When an inhibitor layer of butanethiol (bound by BuSH → C4H9S* + ½ H2) on bare Cu(110) (1.08 nm² cell) is calculated with r2SCAN+rVV10 (remark: this method missed its lab check on layers' densities and losses), the differential reaction energy per molecule between coverages of 0 and 0.9 nm⁻² is -2.01 eV, the differential reaction energy per molecule between coverages of 0.9 and 1.9 nm⁻² is -2.15 eV, the differential reaction energy per molecule between coverages of 1.9 and 2.8 nm⁻² is -2.15 eV, the differential reaction energy per molecule between coverages of 2.8 and 3.7 nm⁻² is -1.71 eV, the differential reaction energy per molecule between coverages of 3.7 and 4.6 nm⁻² is -1.80 eV and the differential reaction energy per molecule between coverages of 4.6 and 5.6 nm⁻² is -1.18 eV.
When an inhibitor layer of HCOOH (bound by HCOOH → CHO2* + ½ H2) on bare Mo(110) surface (lateral cell area: 1.54 nm²) is calculated with RPBE//r2SCAN+rVV10 (remark: r2SCAN+rVV10 missed its lab check on layers' densities and losses; the full layer is bonded otherwise than a lone molecule), the differential reaction energy per molecule between coverages of 6.5 and 7.2 nm⁻² is -0.78 eV.